Simulation summary

AuRhO2 in P63/mmc, (10-10) surface, 13.3 Å film by DFT-HSE06 -> ionisation energy 5.25 eV
TlKSe2(100) surface in I4/mcm, film thickness 12.0 Å by r²SCAN+D3(BJ)-ATM -> ionisation energy 5.89 eV